First-principles data

r2SCAN on HSE06 geometries gives nickel substituting for zirconium (Ni_Zr) in monoclinic zirconium oxide (charge 0, spin 1, about C1 symmetry, nucleus: O with 3 Zr at 2.03 to 2.18 Å, 4.52 Å from the atom with the most spin) (remark: a lower, rearranged state exists; in a test radical the isotropic part was over 25% off the all-electron value) an isotropic ¹⁷O HFCC of -3.57 MHz and a uniaxial hyperfine constant b of the oxygen-17 nucleus (A∥ = a + 2b) of -3.40 MHz.

PBEsol ΔSCF on r2SCAN+rVV10 geometries gives a C atom (bonded to H and 2 C, and to Ni of the surface) of intact adsorbed CpH on clean NiSi(010) surface (indexed in Pnma with b as the shortest axis) (coverage 0.89 per nm²) (remark: its lab check passed, but had no case like this; the thin slab distorts; the surface is metastable, as it has a lower form) an EB(C 1s) (EF = 0, calibrated to one experimental line) of 284.36 eV.